Simulation summary

decomposition of chemisorbed or physisorbed CH₂N to surface-bound HCN and H on Hf/N-terminated HfN(100)
functional: harmonic transition-state theory on optB88-vdW//rev-vdW-DF2
remark: the same calculation in rev-vdW-DF2 missed its lab check on barriers; the program warned about an electronic state
log10 of the forward rate constant in s⁻¹ (200 °C): 6.9
log10 of the forward rate constant in s⁻¹ (300 °C): 7.6
log10 of the forward rate constant in s⁻¹ (400 °C): 8.2
log10 of the backward rate constant in s⁻¹ (300 °C, per site at unit coverages): 5.9